Simulation summary

[HSE06 on r²SCAN+rVV10 geometries] 2H-stacked MoS2 (P63/mmc) in which tantalum substitutes for 3.12% of the molybdenum atoms (impurity density 5.8×10²⁰ cm⁻³), bulk layered structure, periodically repeated neutral impurities, r2SCAN+rVV10 lattice of the pure host, spin-orbit coupling not included (remark: not checked against measurements): εv − εF for the undoped host with a jellium background at matched hole concentration = 0.356 eV